Simulation summary

Ti2Ni2AlSb in I-42d, holes / r2SCAN + spin-orbit coupling (remark: The undoped crystal's own electrons and holes change the coefficient by 10 μV/K or more up to 10¹⁹ per cm³ at 600 K and up to 10²⁰ at 900 K, and the second set's often at heavier doping and lower temperature too. Those values, of which some even have their sign reversed, hang on the gap, and on giving electrons and holes the same relaxation time. HSE06 gives these bands a gap of 0.79 eV) / Seebeck coefficient at 900 K (doping 1e+18 per cm³) -259 μV/K / Seebeck coefficient at 900 K (doping 1e+19 per cm³) -152 μV/K / Seebeck coefficient at 900 K (doping 1e+20 per cm³) 370 μV/K / Seebeck coefficient at 900 K (doping 1e+21 per cm³) 257 μV/K